DFT results

* bare Mo(110) versus amorphous SiO2 with 4.1 OH per nm², initial uptake of tricarbonyl(cycloheptatriene)molybdenum after the inhibitor ethanol (100 Pa; a layer with a one-molecule gap in each cell wherever it stays), precursor at 10 Pa: transition-state theory on r2SCAN+rVV10 (no better than guessing on published processes) (remark: this method missed its lab check on sticking probabilities; first steps on ideal surfaces, not a film's selectivity; one patch of a glass that a learned potential made; the limits are for a further step that takes 1 s or no time; the slab has a lower form; this approach missed its lab check on selectivity; uptake on Mo(110) is rough; uptake on SiO2 may be too low) lower limit of log10 of the uptake rate on Mo(110) over that on SiO2 (250 °C) -6.8, lower limit of log10 of the uptake rate on Mo(110) over that on SiO2 (350 °C) -6.1, upper limit of log10 of the uptake rate on Mo(110) over that on SiO2 (250 °C) -4.1, upper limit of log10 of the uptake rate on Mo(110) over that on SiO2 (350 °C) -1.8